First-principles data

r²SCAN+rVV10 predicts that CaTiO<sub>3</sub> crystallized in a perovskite lattice ((001) film at +3% biaxial strain, space group Pmn21, pseudocubic axes a ≤ b) (remark: not checked against measurements; the cell is polar, so this may be a frozen ferroelectric's response) has an ionic polarization from formal charges of 24.9 μC/cm².
DFT (LDA) gives anatase TiO2 with 4 Hf for Ti in 8 formula units (one quasi-random cell, stress-free, space group P21, the ideal anatase cell's axes a ≤ b) (remark: not checked against measurements; the cell is polar, so this may be a frozen ferroelectric's response; includes local shifts around the defects) an ionic polarization from formal charges of 1.5 μC/cm².
r²SCAN+rVV10 gives rutile TiO2 with 2 Al for Ti and 1 O vacancy in 16 formula units (lowest arrangement found, (101) film at 0% biaxial strain, space group Fmm2, the ideal rutile cell's axes) (remark: not checked against measurements; functionals give different space groups; for one orientation of the dopants; the cell is polar, so this may be a frozen ferroelectric's response; undoped rutile TiO2 comes out much too soft; includes local shifts around the defects) an ionic polarization from formal charges of 7.6 μC/cm².
DFT-PBEsol predicts that a rutile TiO<sub>2</sub> supercell (8 formula units) containing 1 oxygen vacancy and 1 Mg substituting for Ti (most stable configuration found, (110)-oriented film coherently strained on RuO<sub>2</sub>, P1 symmetry, ideal rutile axes with a ≤ b) (remark: not checked against measurements; for one orientation of the dopants; the cell is polar, so this may be a frozen ferroelectric's response; undoped rutile TiO2 comes out much too soft; includes local shifts around the defects) has an ionic polarization from formal charges of 22.9 μC/cm².
r²SCAN+rVV10 predicts that a rutile TiO<sub>2</sub> supercell (16 formula units) containing 1 oxygen vacancy and 2 Nd substituting for Ti (energetically most favorable arrangement found, stress-free (P1), referred to the ideal rutile cell with a ≤ b) (remark: not checked against measurements; the rutile cell is partly reconstructed; the rutile cell can't hold a distortion that may lower it; the cell is polar, so this may be a frozen ferroelectric's response; undoped rutile TiO2 comes out much too soft; includes local shifts around the defects) has an ionic polarization from formal charges of 11.3 μC/cm².
DFT (LDA) predicts that anatase TiO2 with 3 Te for Ti in 8 formula units (one quasi-random cell, stress-free, space group P1, the ideal anatase cell's axes a ≤ b) (remark: not checked against measurements; the anatase cell is partly reconstructed; the cell is polar, so this may be a frozen ferroelectric's response; includes local shifts around the defects) has an ionic polarization from formal charges of 12.3 μC/cm².
DFT (LDA) predicts that perovskite SrTiO<sub>3</sub> with 1 Ga and 1 Ta both substituting for Ti per 4 formula units (most stable configuration found, fully relaxed, P4/m symmetry, pseudocubic a ≤ b ≤ c) (remark: not checked against measurements; functionals disagree on whether it's polar; omits the quantum motion that keeps real SrTiO3 non-polar; includes local shifts around the defects) has an ionic polarization from formal charges of 0.0 μC/cm².
r²SCAN+rVV10 predicts that Y-doped, O-deficient anatase TiO<sub>2</sub> (2 Y_Ti + 1 V_O in 16 f.u.) (most stable of the configurations tested, unstressed, P1 space group, axes in the ideal anatase setting with a ≤ b) (remark: not checked against measurements; the anatase cell is probably only metastable; functionals disagree on whether it's polar; the cell is polar, so this may be a frozen ferroelectric's response; includes local shifts around the defects) has an ionic polarization from formal charges of 3.1 μC/cm².